Calculated properties

## monoclinic HfO2 (P21/c), La_Hf defect, charge 0, spin 1/2, about C1 symmetry, nucleus: O with 1 O at 2.10 Å and 4 Hf at 2.19 to 2.46 Å, 2.1 Å from the atom with the most spin
r2SCAN on HSE06 geometries results
e²qQ/h for ¹⁷O: -6.48 MHz
net unpaired spin inside the atomic Voronoi polyhedron: 0.425 electrons

## decomposition Al(CH3)BrCl* → Al(CH3)Cl* + Br* over Al-terminated γ-TiAl(110)
harmonic transition-state theory on RPBE//rev-vdW-DF2 results
log10 k_fwd (s⁻¹) at 200 °C: 11.0
log10 k_fwd (s⁻¹) at 300 °C: 11.3
log10 k_fwd (s⁻¹) at 400 °C: 11.4
base-10 logarithm of the per-site reverse rate constant in s⁻¹ at 300 °C and unit coverages: 11.4
log10 of the reactive sticking coefficient at 300 °C: 0.0

## Ta(NMe2)5 adsorbed on bare CoSi2(111), ending in a Si-Co-Si trilayer, molecular adsorption, coverage 0.91 nm⁻²
r2SCAN+rVV10 results
remark: at best metastable, as a reacted form is lower in r2SCAN+rVV10
shortest N-Si bond length between adsorbate and surface: 1.95 Å
largest adsorption-induced change in Ta-N bond length: 0.327 Å
largest adsorption-induced change in C-N bond length: 0.046 Å

## gaseous Al(dmae), name: (2-dimethylaminoethoxo)aluminium
PBE0-D3(BJ)//ωB97X-D3(BJ) results
remark: not checked against measurements
vertical IP: 7.05 eV
adiabatic IE: 6.68 eV

## RhSi (P213), Rh lattice sites left vacant at random, concentration 12% on the rhodium sublattice, 6.2 per 100 sites overall
r2SCAN on PBEsol geometries results
electronic density of states at the Fermi energy, N(EF): 0.20 states/(eV atom)

## gaseous SiCl3(NHMe)
PBE0-D3(BJ) results
dipole moment μ: 2.57 D
energy of the highest-lying occupied molecular orbital: -7.68 eV
calculated ε_LUMO − ε_HOMO: 7.25 eV
zero-point vibrational energy: 158.7 kJ mol⁻¹
S° at T = 298 K: 395 J/(mol K)
harmonic wavenumber of the strongest infrared band: 588 1/cm

## alpha-quartz SiO2 (P3221), Mg on Si's site next to N on O's site, charge +2, C1 symmetry, local vibrational mode: the only one, mainly a stretch of O-N
r2SCAN meta-GGA results
remark: its lab check passed, but had no case like this; may lie within the host's longitudinal optical band
isotopic shift in harmonic frequency on replacing the defect's ¹⁴N with ¹⁵N: -18.3 1/cm
¹⁶O → ¹⁸O isotope shift of the harmonic frequency for an O atom 1.28 Å from the defect N atom: -26.2 1/cm

## MoP (P-6m2), isolated 3.08 nm thick (10-10) slab, asymmetric slab of 22 atomic layers, P-terminated top surface
r2SCAN meta-GGA results
relaxed interlayer distance between layers 1 and 2 from the top: 1.034 Å
relaxed interlayer distance between layers 2 and 3 from the top: 1.819 Å
relaxed interlayer distance between layers 3 and 4 from the top: 0.930 Å